Task: estimate the r2SCAN+rVV10 result for a film of β-Ta₂N (101̄0) on hexagonal Ru (101̄1), fit 3.
Answer: interfacial work of separation 4.84 J/m2, minimum distance across the interface d_min 2.24 Å and work function difference (Ta₂N minus Ru) -0.807 eV

Q: What does r2SCAN give for dihafnium silicide (Hf₂Si) in I4/mcm?
A: The computed energy band gap is 0.0 eV.

Q: What does r2SCAN+rVV10 give for Pd(111) on WO3(001) (monoclinic tungsten trioxide structure) (remark: this method failed a lab check: a work of adhesion's change between two substrates)?
A: The interfacial work of separation is 0.740 J/m2, the adhesion work (no more than twice the surface energy of the metal) is 0.745 J/m2 and the contact angle θ is 127 °.

Task: estimate the r2SCAN+rVV10 result for a film of orthorhombic HfSi₂ (010) on monoclinic Lu₂WO₆ (001), fit 3.
Answer: minimum distance across the interface d_min 1.69 Å and dipole-induced potential shift at the interface 0.511 eV

Q: What does r2SCAN+rVV10 give for P4/mbm V3B2(100) on P21/c LaTaO4(100), fit 2 (remark: this method failed a lab check: work of separation)?
A: The interfacial work of separation is 2.28 J/m2.

Task: estimate the HSE06+SOC result for CdTe/MgSe₁₋ₓTeₓ (x = 0.875), (001) orientation, at the in-plane lattice constant of CdTe.
Answer: conduction band discontinuity ΔE_c (positive if higher in MgSe₀.₁₂₅Te₀.₈₇₅) 0.861 eV, valence band discontinuity ΔE_v (positive if higher in CdTe) 0.639 eV, computed band gap of CdTe 1.27 eV and computed band gap of MgSe₀.₁₂₅Te₀.₈₇₅ 2.77 eV

Q: What does r2SCAN+rVV10 give for Im-3m Nb(110) on C2/c SnNb2O6(001)?
A: The minimum distance across the interface d_min is 2.09 Å and the dipole-induced potential shift at the interface is -0.255 eV.

Task: estimate the r2SCAN result for a stack with a mixed oxide of aluminum (75%) and thorium (25%) between amorphous SiO₂ and amorphous HfO₂ (remark: a learned potential made the glass).
Answer: change in threshold voltage 0.058 V, added stack thickness Δt 2.25 Å and energy per cation relative to the crystalline oxide 0.447 eV